First-principles data

## HfN₆Nb₂V₃ (space group P312)
r²SCAN results
remark: doubtful
formation energy: -1.22 eV/atom